According to DFT-HSE06, O-vacancy defect near the interface of an amorphous Y₂O₃ film on amorphous SiO₂ (interface 1, depth 1.3 Å into a-SiO₂, CN(Si) = 2, CN(Y) = 1, Fermi energy at the a-Y₂O₃ VBM, molecular O₂ as reference) (remark: one site in one model; includes a wider rearrangement of the stack; not converged with the cell's size; not checked against measurements) has a defect formation energy in charge state +2 of 1.02 eV and a defect formation energy in charge state +1 of 3.84 eV.